Task: estimate the ωB97X-D3(BJ) result for gaseous V(SH)3 (name: tris(sulfanyl)vanadium).
Answer: zero-point energy 0.739 eV, lowest harmonic wavenumber 79 cm-1 and highest harmonic wavenumber 2738 cm-1

Q: What does rev-vdW-DF2 give for the reaction Al(CH3CH(CH2)CH3)3(g) → 1/4 Al4C3(s) + 9/2 C(s) + 27/4 CH4(g) (remark: this method missed its lab check, putting depositions too far uphill)?
A: The electronic reaction energy is -2.94 eV, the reaction free energy with each gas at 1 bar (200 °C) is -6.81 eV, the reaction free energy with each gas at 1 bar (300 °C) is -7.52 eV and the reaction free energy with each gas at 1 bar (400 °C) is -8.21 eV.

Task: estimate the optB88-vdW//rev-vdW-DF2 result for the splitting of cyclo[C(CH2CH3)(SiI3)CHCHCHCH] into cyclo[C(CH2CH3)(SiI2)CHCHCHCH] and atomic iodine on silicon-terminated IrSi(011) (all species adsorbed, axes b < a < c) (remark: not checked against measurements).
Answer: reaction energy (each species adsorbed separately) -2.14 eV

Q: What does one-shot HSE06 on r2SCAN+rVV10 orbitals and geometries give for a freestanding (100)-oriented monoclinic HfO2 (P21/c) thin film with a thickness of 6 cation layers (with 1 HF taken up on each face per 27 Å² cell) (remark: not checked against measurements; sensitive to the arrangement of H; the k-mesh can miss a band edge)?
A: The electron affinity (from the bulk band edge, mean of both faces) is 3.29 eV.

Q: What does PBEsol on r2SCAN+rVV10 geometries give for a Wulff-shaped particle of tetragonal (P42/nmc) Hf0.5Zr0.5O2 (bare, from bulk and surface energies alone) (remark: the same calculation in r2SCAN+rVV10 missed its lab check; rough under about 2 nm)?
A: The equivalent sphere diameter below which it is more stable than the monoclinic (P21/c) phase (at that phase's density) is 0.88 nm.

Q: What does ωB97X-D3(BJ) give for gaseous AlH(SMe) (name: hydrido(methanethiolato)aluminium)?
A: The Hirshfeld charge on the Al atom is 0.30 e, the Hirshfeld charge on the lone H on the central Al is -0.15 e, the Hirshfeld charge on the methanethiolato ligand is -0.16 e, the Hirshfeld spin population on the Al atom is 0.78, the Hirshfeld spin population on the lone H on the central Al is 0.09 and the Hirshfeld spin population on the methanethiolato ligand is 0.13.

Task: estimate the RPBE result for a regular Si-O bond near the interface of SiO2 on the polar faces of GaN (1.3 Å into the amorphous SiO2 from interface 1, the Ga face, (0001), of GaN against SiO2, total charge 0, reaction: among the atoms of Si-O + H2, a step that breaks Ga-O and H-H and forms Ga-H and O-H) (remark: one path at one site in one model; a more direct path may be much lower; not checked against measurements).
Answer: forward barrier 2.47 eV and reverse barrier 2.35 eV

Task: estimate the HSE06 ΔSCF result for an O atom (bonded to 2 Si at 1.66 Å with an angle of 155°; 1.8 Å from the defect's centre; at the interface) at a Si vacancy (charge +1; spin moment 1 μB; 0.6 Å into the Si from the interface) in a stack of SiO2 on Si(001) (model 3) (remark: atoms' shifts narrowly missed their lab check; one small model of the interface; the mean of any spin-split line; includes a wider rearrangement of the stack; atoms move off their sites; not converged with the cell's size).
Answer: core-level O 1s binding-energy shift (relative to the mean line inside the amorphous SiO2 without the defect) -0.65 eV

Q: What does HSE06 hybrid DFT give for the V_Ga defect in InGaZnO4 (space group P2/m, No. 10) (with its cations ordered, net spin 1 μB at charge 0 and 0 μB at charge -1) (remark: one charge is never the lowest (negative U); the same atoms are lower as another defect; such energies were too low in their lab check)?
A: The vertical photoionization energy (electron release from charge -1) is 2.52 eV and the vertical emission energy if radiative (hole capture at charge -1) is 0.50 eV.

Q: What does r2SCAN+rVV10//rev-vdW-DF2 give for the reaction Al(C2H5)F2* → Al(C2H5)F* + F* on Al/Ni-terminated NiAl(110) (remark: this method puts whole depositions too far uphill)?
A: The reaction energy (each species adsorbed separately) is 0.80 eV.

Task: estimate the LC-ωPBE-D3(BJ)/SMD//B3LYP-D4 result for the aqueous oxidation of the In-As bond of In(OH)2(H2O)-AsH2 (a cluster model of InAs) by Br2 (3 further explicit waters, etchant at 1 mol/L, multistep oxidation) (remark: this method missed its lab check; no saddle was found, so a constrained structure stands in for it; in ωB97M-V/SMD it lies below a neighboring minimum, so is no barrier from that side; includes the metal's uptake of water; the metal may hold too few waters).
Answer: Gibbs energy of the first transition state relative to the separated reactants (As-Br forms and Br-Br breaks, 25 °C) 9.1 kJ/mol and Gibbs energy of the second transition state relative to the separated reactants (As-Br forms and In-As breaks, 25 °C) -183.3 kJ/mol

Task: estimate the r2SCAN meta-GGA result for the Ca_Mg defect in MgO (space group Fm-3m, No. 225).
Answer: distance from the Ca atom to its nearest neighbour, O (charge 0) 2.23 Å and displacement of the Ca atom from the lattice site (charge 0) 0.00 Å

Q: What does CCSD(T)//PBE0-D3(BJ) give for the gas-phase reaction Sc(OEt)3 → Sc(OH)(OEt)2 + C2H4 (remark: not checked against measurements)?
A: The reaction enthalpy at 298 K is 56.5 kJ/mol.

Q: What does B2GP-PLYP-D3(BJ)//ωB97X-D3(BJ) give for gaseous Nb(NMe2)2 (name: bis(dimethylamido)niobium) (remark: the doublet is spin-contaminated, so the true gap may differ much)?
A: The electronic energy of the doublet relative to the quartet is 0.27 eV.

Q: What does CCSD(T)//ωB97X-D3(BJ) give for the bimolecular gas-phase addition step N2H4 + MoO2Br2 → MoO(NH2NH)(OH)Br2 (remark: not checked against measurements)?
A: The reaction enthalpy at 298 K is -38.5 kJ/mol.

Task: estimate the HISS result for a near-interface Si dangling bond with one Ge and two Si back-bonds under HfO2/SiO2 on Si-strained Si0.75Ge0.25(001) (0.4 Å into the Si0.75Ge0.25 from interface 1, the upper (001) face of Si0.75Ge0.25 against SiO2, total charge 0, reaction: Si• + H2O → Si-OH + H) (remark: one path at one site in one model; the released atom ends up bonded, not free; the start differs between HSE06 and r2SCAN; not checked against measurements).
Answer: energy of the initial state relative to the neutral dangling bond alone and H2O in the gas -0.10 eV

Task: estimate the r2SCAN+rVV10 result for Pt on S's site in free-standing monolayer 2H-MoS2 (remark: not checked against measurements).
Answer: formation energy when neutral (from fcc Pt and α-S) 3.28 eV

Q: What does transition-state theory on CCSD(T)//PBE0-D3(BJ) give for the gas-phase reaction NbBr5 + H2O → NbBr4(OH) + HBr (remark: not checked against measurements; the barrier from the reactants' complex may be much higher)?
A: The log10 of the rate per molecule in s⁻¹ under 100 Pa of the co-reactant (200 °C) is 0.2, the log10 of the rate per molecule in s⁻¹ under 100 Pa of the co-reactant (300 °C) is 0.6 and the log10 of the rate per molecule in s⁻¹ under 100 Pa of the co-reactant (400 °C) is 0.9.

Q: What does transition-state theory on optB88-vdW//r2SCAN+rVV10 give for the reaction SiMe2(nBu)(NMe2) → SiMe2(nBu)* + NMe2* (SiMe2(nBu)(NMe2) = butyl(dimethylamino)dimethylsilane) on bare Ru(0001) surface (1.01 nm² cell, gas at 10 Pa) (remark: r2SCAN+rVV10 missed its lab check on sticking probabilities; a lower path may exist; crowded by its periodic images; the product can fall back, so it assumes a further step that takes 1 s; with estimated vibrations)?
A: The log10 of the net rate per site in s⁻¹, ignoring competing reactions (150 °C) is -1.1, the log10 of the net rate per site in s⁻¹, ignoring competing reactions (250 °C) is 0.1, the log10 of the net rate per site in s⁻¹, ignoring competing reactions (350 °C) is -0.7 and the log10 of the net rate per site in s⁻¹, ignoring competing reactions (450 °C) is -2.6.

Task: estimate the r2SCAN+rVV10 result for the reaction N-H* + Hf(OMe)4 → N-Hf(OMe)3* + MeOH (first ligand exchange) on β-Si3N4(0001) with mixed NH2 (6.0 per nm²) and NH (6.0 per nm²) termination (1.50 nm² cell).
Answer: zero-point correction to the activation barrier (from the adsorbed state) -0.13 eV, zero-point correction to the transition-state energy (relative to the separated reactants) -0.08 eV, zero-point correction to the adsorption energy before reaction 0.05 eV and zero-point correction to the reaction energy (from the separated reactants to the separated products) -0.04 eV

Q: What does PBEsol + Boltzmann transport with electron-phonon scattering give for MoP (space group P-6m2, No. 187) (remark: the same calculation in r2SCAN missed its lab check)?
A: The phonon-limited resistivity at 295 K (along a) is 11.2 μΩ cm, the phonon-limited resistivity at 295 K (along c) is 8.17 μΩ cm, the phonon-limited resistivity at 295 K (from the conductivity's mean over directions) is 9.95 μΩ cm and the electron mean free path at 295 K, as ρλ over the phonon-limited resistivity is 11.0 nm.

Task: estimate the B2GP-PLYP-D3(BJ)//ωB97X-D3(BJ) result for the gas-phase dissociative electron attachment e⁻ + SiMe2F2 → SiMe2F + F⁻ (remark: not checked against measurements).
Answer: thermochemical threshold energy at 0 K 3.60 eV

Q: What does HSE06 on r2SCAN geometries give for an ordered alloy formed by replacing 1 out of every 2 Al atoms with Y in AlN (space group P6_3mc, No. 186) (wurtzite structure, neutral AlYN2 cell of symmetry P3m1, Y fills whole (0001) planes, in shear on (10-10) along [-12-10], other stresses relaxed) (remark: on a coarse k-mesh that may miss the band edges)?
A: The band gap (from the highest filled to the lowest empty level, so zero if the guest adds carriers, at r2SCAN's highest stress) is 2.81 eV.

Task: estimate the transition-state theory on HSE06-D3(BJ)//r2SCAN+rVV10 result for H2 adsorbed on amorphous WO3 with 4.1 OH per nm² (a model of tungsten's native oxide), carrying the product of Mo(CO)6 → Mo(CO)5* + CO (1.46 nm² cell, gas at 10 Pa) (remark: not checked against measurements; one patch of a glass that a learned potential made; the precursor's own reaction is doubtful).
Answer: log10 of the equilibrium fractional coverage by the intact molecule, ignoring reactions (250 °C) -7.2